compound & space group & case & theory & remark & result \\
\hline
palladium & Fm-3m & interstitial Br (Br_i) diffusion, Br2 pressure of 1 bar, dilute limit assumed, compound phases excluded & r²SCAN+rVV10 + harmonic transition-state theory on rescaled r²SCAN geometries and vibrations & not checked against measurements; run without spin, though r2SCAN would give the crystal moments; the small cell strains the interstitial, raising its energy; the small cell strains the saddle, raising its energy; the barrier differs much at the rougher settings that chose the path & log10 of the permeability in atoms/(m s) (100 °C) -41.4; log10 of the permeability in atoms/(m s) (400 °C) -14.9; log10 of the permeability in atoms/(m s) (800 °C) -2.6 \\
Ta5N6 & P63/mcm & interstitial O (O_i) diffusion, parallel to [001], where diffusion is fastest, H2O and H2 partial pressures of 1 bar each, dilute-solution approximation, ignoring compound formation & r²SCAN+rVV10 + harmonic transition-state theory on rescaled r²SCAN geometries and vibrations & not checked against measurements; the real crystal is probably full of vacancies, unlike this ideal one; a lower path may have been missed & log10 of the permeability in atoms/(m s) (100 °C) -46.0; log10 of the permeability in atoms/(m s) (400 °C) -16.4; log10 of the permeability in atoms/(m s) (800 °C) -2.5 \\
titanium & P63/mmc & interstitial N (N_i) diffusion, in the (001) plane, along the fastest direction, NH3 and H2 at 1 bar each, hypothetical dilute solid solution with no compound phases & r²SCAN + harmonic transition-state theory & this method missed its lab check on diffusivities; beyond the dilute limit, so only a formal value & log10 of the permeability in atoms/(m s) (100 °C) 39.0; log10 of the permeability in atoms/(m s) (400 °C) 32.5; log10 of the permeability in atoms/(m s) (800 °C) 29.7 \\
tungsten hemicarbide & P-31m & interstitial O (O_i) diffusion, fastest direction, in the (001) plane, at 1 bar O2, assuming a dilute solution and no compound formation & PBEsol + harmonic transition-state theory on rescaled r²SCAN geometries and vibrations & not checked against measurements & log10 of the permeability in atoms/(m s) (400 °C) 13.3; log10 of the permeability in atoms/(m s) (800 °C) 14.8 \\
nickel disilicide & Fm-3m & interstitial F (F_i) diffusion, F2 pressure of 1 bar, dilute limit assumed, compound phases excluded & r²SCAN+rVV10 + harmonic transition-state theory on rescaled r²SCAN geometries and vibrations & not checked against measurements & log10 of the permeability in atoms/(m s) (800 °C) 15.7 \\
tantalum heminitride & P-31m & interstitial C (C_i) diffusion, C replacing N at rest, the N atom expelled, fastest in-plane direction of (001), 1 bar CH4 + 1 bar H2, ideal dilute solution, no compound phase & RPBE + harmonic transition-state theory on rescaled r²SCAN geometries and vibrations & not checked against measurements; the lowest interstitial has a host atom off its site, which may take a high barrier to reach; in the undisturbed crystal it would dissolve less, bind to vacancies more strongly and perhaps move faster; reaching this path from the most stable site may cost more & log10 of the permeability in atoms/(m s) (100 °C) -26.0 \\
trimolybdenum silicide & Pm-3n & interstitial C (C_i) diffusion, p(CH4) = p(H2) = 1 bar, assuming a dilute solution and no compound formation & RPBE + harmonic transition-state theory on rescaled r²SCAN geometries and vibrations & not checked against measurements & log10 of the permeability in atoms/(m s) (100 °C) -35.4; log10 of the permeability in atoms/(m s) (400 °C) -7.1; log10 of the permeability in atoms/(m s) (800 °C) 6.2 \\
Mo3Al & Pm-3n & P migration by the interstitial mechanism, under 1 bar each of PH3 and H2, as if the solution stayed dilute and no compound formed & r²SCAN+rVV10 + harmonic transition-state theory on rescaled r²SCAN geometries and vibrations & not checked against measurements & log10 of the permeability in atoms/(m s) (100 °C) -36.4; log10 of the permeability in atoms/(m s) (400 °C) -9.9; log10 of the permeability in atoms/(m s) (800 °C) 2.5 \\
hafnium(III) nitride & Fm-3m & interstitial I (I_i) diffusion, lowest-energy state has I occupying a N site with that N displaced, I2 partial pressure 1 bar, assuming dilute solution and no compound & r²SCAN + harmonic transition-state theory & not checked against measurements; the lowest interstitial has a host atom off its site, which may take a high barrier to reach; the small cell strains the interstitial, raising its energy; the small cell strains the saddle, raising its energy; a lower path may have been missed; reaching this path from the most stable site may cost more & log10 of the permeability in atoms/(m s) (100 °C) -222.4; log10 of the permeability in atoms/(m s) (400 °C) -115.5; log10 of the permeability in atoms/(m s) (800 °C) -65.9 \\
niobium disilicide & P6222 & interstitial H (H_i) diffusion, tunneling neglected, along the fastest direction [001], p(H2) = 1 bar, assuming a dilute solution and no compound formation & r²SCAN + harmonic transition-state theory & not checked against measurements & log10 of the permeability in atoms/(m s) (100 °C) 1.9; log10 of the permeability in atoms/(m s) (400 °C) 9.7; log10 of the permeability in atoms/(m s) (800 °C) 13.4 \\
Nb4N3 & I4/mmm & interstitial F (F_i) diffusion, ground state F_N with the N atom pushed out, fast axis, weakly anisotropic, p(F2) = 1 bar, infinite dilution, compound formation suppressed & r²SCAN + harmonic transition-state theory & not checked against measurements; the lowest interstitial has a host atom off its site, which may take a high barrier to reach; beyond the dilute limit, so only a formal value & log10 of the permeability in atoms/(m s) (100 °C) -8.7; log10 of the permeability in atoms/(m s) (400 °C) 3.6; log10 of the permeability in atoms/(m s) (800 °C) 9.4 \\
titanium monosilicide & Pnma & interstitial P (P_i) diffusion, along [010], where transport is fastest, 1 bar P2 atmosphere, treated as an ideal dilute solution without compound formation & RPBE + harmonic transition-state theory on rescaled r²SCAN geometries and vibrations & not checked against measurements & log10 of the permeability in atoms/(m s) (100 °C) -31.1; log10 of the permeability in atoms/(m s) (400 °C) -9.7; log10 of the permeability in atoms/(m s) (800 °C) 0.4 \\